Q: What does r2SCAN give for GaVTe4 [#187] (remark: doubtful: the cell's symmetry or starting geometry may have kept it from a lower structure)?
A: The density of states N(E) averaged over approximately EF ± 0.2 eV is 0.482 states/eV per atom, the spin polarization ratio near the Fermi energy is 6.03 % and the maximum spin magnetic moment on a single atom is 1.208 Bohr magnetons.